Calculated properties

half-Heusler MnCoSb [F-43m]; r²SCAN; shear modulus 61 GPa; Young's modulus 153 GPa
rhombohedral Pt3GaB [R32]; r²SCAN; shear modulus 35 GPa; Young's modulus 98 GPa
tetragonal Li2CN2 [I4/mmm]; r2SCAN+rVV10; shear modulus 14 GPa; Young's modulus 39 GPa
RbBrF4 [I4/mcm]; r2SCAN+U; shear modulus 6 GPa; Young's modulus 15 GPa
monoclinic NaCr3O8 [C2/m]; r2SCAN+U; shear modulus 31 GPa; Young's modulus 75 GPa
tetragonal GdCo2Si2 [I4/mmm]; r²SCAN; shear modulus 106 GPa; Young's modulus 257 GPa
hexagonal Nb5Ge3B [P63/mcm]; r²SCAN; shear modulus 120 GPa; Young's modulus 300 GPa
orthorhombic DyAlO3; r²SCAN; shear modulus 127 GPa; Young's modulus 317 GPa
La2Pd3In4 [Pnma]; r²SCAN; shear modulus 28 GPa; Young's modulus 77 GPa
orthorhombic Ba2CeMnO5 [Cmc21]; r2SCAN+U; shear modulus 38 GPa; Young's modulus 100 GPa
orthorhombic Gd2ZrO5 [Cmcm]; r²SCAN; shear modulus 44 GPa; Young's modulus 120 GPa
A-site-ordered perovskite SrCu3Sn4O12; r2SCAN+U; shear modulus 99 GPa; Young's modulus 254 GPa
orthorhombic Mn2SiO4 [Pnma]; r2SCAN+U+rVV10; shear modulus 54 GPa; Young's modulus 143 GPa; vs experiment: shear modulus = 54.6 GPa (olivine, single crystal, 298 K, Hill average of single-crystal constants, resonance)
hexagonal NaTaSe2 [P63/mmc]; r2SCAN+rVV10; shear modulus 49 GPa; Young's modulus 121 GPa
K4IrO5 [I4]; r²SCAN; shear modulus 17 GPa; Young's modulus 43 GPa
tetragonal Sr3Ge2O7 [I4/mmm]; r²SCAN; shear modulus 96 GPa; Young's modulus 237 GPa
AlIr2O6 [P321]; r²SCAN; shear modulus 129 GPa; Young's modulus 332 GPa
LiZr3In4 [P4/mmm]; r2SCAN+rVV10; shear modulus 51 GPa; Young's modulus 127 GPa
rhombohedral Sr2IrSi [R3m]; r2SCAN+rVV10; shear modulus 11 GPa; Young's modulus 30 GPa
tetragonal TiRh; r²SCAN; shear modulus 53 GPa; Young's modulus 145 GPa
tetragonal YAlC [P4/nmm]; r²SCAN; shear modulus 77 GPa; Young's modulus 186 GPa
hexagonal YCuIn [P-62m]; r²SCAN; shear modulus 45 GPa; Young's modulus 115 GPa
monoclinic SbAsO4 [P21/m]; r2SCAN+rVV10; shear modulus 22 GPa; Young's modulus 55 GPa
orthorhombic MnPd3Cu4 [Immm]; r²SCAN; shear modulus 58 GPa; Young's modulus 154 GPa